DFT results

(HfO₂)₀.₆₉(ZrO₂)₀.₁₆(MgO)₀.₁₅ glass; r²SCAN with HSE06's shift (remark: a learned potential made the glass); calculated Tauc gap energy ET 5.402 eV; n at 633 nm 2.082